Computed values

Task: estimate the ωB97M-V//r2SCAN+rVV10 result for the reaction Cd* + 2 F* + C2H6(g) → Cd vacancy + CdF(C2H5)(g) + HF(g) at a top Cd atom (originally bonded to 7 F) on CdF₂(111) (simulation cell with a 1.50 nm² cross-section parallel to the surface) (remark: r2SCAN+rVV10 missed its lab check on which materials etch).
Answer: overall reaction energy per removed atom 5.26 eV

Q: What does ωB97M-V//r2SCAN+rVV10 give for the etch reaction LaCl3(s) + HNMe2(g) → LaCl2(NMe2)(g) + HCl(g) of solid LaCl₃ (P63/m) (remark: only r2SCAN+rVV10 has a lab check's verdict)?
A: The overall reaction energy per removed atom is 5.07 eV.

Q: What does r2SCAN+rVV10 give for the reaction Al* + 3 F* + 2 CF3COOH(g) → AlF(CF3COO)2(g) + 2 HF(g) at the added Al atom (originally bonded to 5 F) on α-AlF3(01-12) with one added AlF3 unit (1.92 nm² cell) (remark: this method missed its lab check on which materials etch)?
A: The overall reaction energy per removed atom is 3.42 eV.

Q: What does rev-vdW-DF2//r2SCAN+rVV10 give for the etch reaction MnCl2(s) + 2 CH3SH(g) → Mn(SCH3)2(g) + 2 HCl(g) of bulk MnCl2 (R-3m) (remark: only r2SCAN+rVV10 has a lab check's verdict)?
A: The overall reaction energy per removed atom is 3.23 eV.

Q: What does RPBE//r2SCAN+rVV10 give for the reaction Zr* + 4 F* + 3 C2H6(g) → Zr vacancy + ZrF(C2H5)3(g) + 3 HF(g) at a top Zr atom (originally bonded to 6 F) on non-crystalline ZrF₄ (simulation cell with a 1.39 nm² cross-section parallel to the surface) (remark: r2SCAN+rVV10 missed its lab check on which materials etch; one site of one small amorphous model)?
A: The overall reaction energy per removed atom is 9.01 eV.

Task: estimate the RPBE//r2SCAN+rVV10 result for the etch reaction LiF(s) + N2H4(g) → LiF(N2H4)(g) of solid LiF (Fm-3m) (remark: only r2SCAN+rVV10 has a lab check's verdict).
Answer: overall reaction energy per removed atom 1.47 eV

Task: estimate the RPBE//r2SCAN+rVV10 result for the reaction Sc* + 3 H(Me2amd)(g) → Sc vacancy holding 3 H + Sc(Me2amd)3(g) (Me2amd = N,N'-dimethylacetamidinate) at a top Sc atom (originally bonded to 5 O) on clean Sc₂O₃(111) surface of the bixbyite phase (simulation cell with a 1.67 nm² cross-section parallel to the surface) (remark: r2SCAN+rVV10 missed its lab check on which materials etch).
Answer: overall reaction energy per removed atom 1.09 eV

Q: What does ωB97M-V//r2SCAN+rVV10 give for the reaction Zr* + 4 F* + 2 Hacnac(g) → Zr vacancy + ZrF2(acnac)2(g) + 2 HF(g) (acnac = 4-iminopent-2-en-2-olate) at a top Zr atom (originally bonded to 6 F) on (100) crystal plane of beta-phase ZrF₄, as a surface (simulation cell with a 1.54 nm² cross-section parallel to the surface) (remark: r2SCAN+rVV10 missed its lab check on which materials etch)?
A: The overall reaction energy per removed atom is 3.30 eV.

Q: What does ωB97M-V//r2SCAN+rVV10 give for the etch reaction ScF3(s) + 2 Hdmae(g) → ScF(dmae)2(g) + 2 HF(g) (dmae = 2-dimethylaminoethoxide) of solid ScF₃ (Pm-3m) (remark: only r2SCAN+rVV10 has a lab check's verdict)?
A: The overall reaction energy per removed atom is 3.14 eV.

Q: What does RPBE//r2SCAN+rVV10 give for the etch reaction BaF2(s) + NH3(g) → BaF2(NH3)(g) of solid BaF₂ (Fm-3m) (remark: only r2SCAN+rVV10 has a lab check's verdict)?
A: The overall reaction energy per removed atom is 2.29 eV.

Task: estimate the ωB97M-V//r2SCAN+rVV10 result for the reaction Al* + 3 F* + 2 N2H4(g) → Al vacancy + AlF3(N2H4)2(g) at a top Al atom (originally bonded to 3 F and 3 O) on fluorinated α-Al₂O₃(0001), θ(F) = 10.2 nm⁻² (after surface restructuring, in a cell of 1.37 nm²) (remark: not checked against measurements; the surface has many rebuilt forms, and lower ones may exist).
Answer: overall reaction energy per removed atom 1.81 eV

Task: estimate the rev-vdW-DF2//r2SCAN+rVV10 result for the reaction Ti* + 4 F* + HNMe2(g) → Ti vacancy + TiF3(NMe2)(g) + HF(g) at a top Ti atom (originally bonded to 4 O and 2 F) on fluorinated anatase TiO2(101), with 10.3 F per nm² (1.16 nm² cell) (remark: r2SCAN+rVV10 missed its lab check on which materials etch).
Answer: overall reaction energy per removed atom 3.64 eV

Task: estimate the RPBE//r2SCAN+rVV10 result for the reaction Sr* + 2 F* + 2 CO(g) → Sr vacancy + SrF2(CO)2(g) at a top Sr atom (originally bonded to 7 F) on SrF₂(111) (simulation cell with a 1.29 nm² cross-section parallel to the surface) (remark: not checked against measurements).
Answer: overall reaction energy per removed atom 4.65 eV

Q: What does HSE06-D3(BJ)//r2SCAN+rVV10 give for the reaction Y* + 3 CH3COOH(g) → Y vacancy holding 3 H + Y(CH3COO)3(g) at a top Y atom (originally bonded to 5 O) on clean Y₂O₃(111) surface of the bixbyite phase (simulation cell with a 1.94 nm² cross-section parallel to the surface) (remark: r2SCAN+rVV10 missed its lab check on which materials etch)?
A: The overall reaction energy per removed atom is -0.86 eV.

Task: estimate the ωB97M-V//r2SCAN+rVV10 result for the etch reaction MgF2(s) + 2 C2H6(g) → Mg(C2H5)2(g) + 2 HF(g) of solid MgF₂ (P42/mnm) (remark: only r2SCAN+rVV10 has a lab check's verdict).
Answer: overall reaction energy per removed atom 8.65 eV

Task: estimate the r2SCAN+rVV10 result for the reaction Hf* + 4 F* + 2 NMe3(g) → Hf vacancy + HfF4(NMe3)2(g) at a top Hf atom (originally bonded to 6 F; already out on the surface, 6.3 Å from its lattice site) on fluorinated monoclinic HfO2(-111), with 18.3 F per nm² (in a rebuilt form of the surface, 1.31 nm² cell) (remark: not checked against measurements; the surface has many rebuilt forms, and lower ones may exist; the surface is metastable, as it has a lower form).
Answer: overall reaction energy per removed atom 0.28 eV

Task: estimate the r2SCAN+rVV10 result for the reaction Pb* + 2 F* + 2 HBr(g) → Pb vacancy + PbBr2(g) + 2 HF(g) at a top Pb atom (originally bonded to 7 F) on (111) crystal plane of beta-phase PbF₂, as a surface (simulation cell with a 1.35 nm² cross-section parallel to the surface) (remark: this method missed its lab check on which materials etch; may include a rearrangement of the surface; the vacancy's form may be peculiar to r2SCAN+rVV10).
Answer: overall reaction energy per removed atom 1.62 eV

Task: estimate the r2SCAN+rVV10 result for the etch reaction SnF4(s) + 3 H2(g) → SnH3F(g) + 3 HF(g) of solid SnF₄ (I4/mmm).
Answer: overall reaction energy per removed atom 3.23 eV

Q: What does ωB97M-V//r2SCAN+rVV10 give for the etch reaction 1/2 La2O3(s) + 3 HCl(g) + CO(g) → LaCl3(CO)(g) + 1.5 H2O(g) of bulk La2O3 (P-3m1) (remark: only r2SCAN+rVV10 has a lab check's verdict)?
A: The overall reaction energy per removed atom is 0.19 eV.

Task: estimate the RPBE//r2SCAN+rVV10 result for the reaction Ni* + 2 F* + pyridine(g) → Ni vacancy + NiF2(py)(g) (py = pyridine) at a top Ni atom (originally bonded to 5 F) on NiF2(110) (1.20 nm² cell) (remark: not checked against measurements).
Answer: overall reaction energy per removed atom 1.73 eV

Task: estimate the rev-vdW-DF2//r2SCAN+rVV10 result for the reaction Ga* + 3 F* + 2 Ga(NMe2)3(g) → 3 GaF(NMe2)2(g) at the added Ga atom (originally bonded to 6 F) on GaF₃(011̄2) surface with one added formula unit of GaF₃ (simulation cell with a 2.01 nm² cross-section parallel to the surface) (remark: r2SCAN+rVV10 missed its lab check on which materials etch).
Answer: overall reaction energy per removed atom 1.45 eV

Task: estimate the RPBE//r2SCAN+rVV10 result for the reaction Hf* + 4 Cl* + NH3(g) → Hf vacancy + HfCl3(NH2)(g) + HCl(g) at a top Hf atom (originally bonded to 4 O and 3 Cl) on HfO₂(1̄11) (monoclinic, chlorinated surface, 9.2 Cl/nm²) (simulation cell with a 1.31 nm² cross-section parallel to the surface) (remark: r2SCAN+rVV10 missed its lab check on which materials etch; includes the strain of a crowded layer; may include a rearrangement of the surface).
Answer: overall reaction energy per removed atom -1.54 eV

Q: What does HSE06-D3(BJ)//r2SCAN+rVV10 give for the etch reaction PdCl2(s) + 2 N2H4(g) → PdCl2(N2H4)2(g) of bulk PdCl2 (Pnnm) (remark: only r2SCAN+rVV10 has a lab check's verdict)?
A: The overall reaction energy per removed atom is -0.94 eV.

Task: estimate the rev-vdW-DF2//r2SCAN+rVV10 result for the reaction In* + 3 F* + NMe3(g) → In vacancy + InF3(NMe3)(g) at a top In atom (originally bonded to 6 F) on InF3(01-12) (1.17 nm² cell) (remark: not checked against measurements).
Answer: overall reaction energy per removed atom 2.69 eV

Q: What does ωB97M-V//r2SCAN+rVV10 give for the reaction Ga* + 3 HCl(g) + N2H4(g) → Ga vacancy holding 3 H + GaCl3(N2H4)(g) at a top Ga atom (originally bonded to 3 O) on clean β-Ga₂O₃(010) (simulation cell with a 1.37 nm² cross-section parallel to the surface) (remark: not checked against measurements; the surface is metastable, as it has a lower form)?
A: The overall reaction energy per removed atom is -5.37 eV.

Task: estimate the RPBE//r2SCAN+rVV10 result for the etch reaction CuCl2(s) + Hacnac(g) → CuCl(acnac)(g) + HCl(g) (acnac = 4-iminopent-2-en-2-olate) of solid CuCl₂ (C2/m) (remark: only r2SCAN+rVV10 has a lab check's verdict).
Answer: overall reaction energy per removed atom 0.35 eV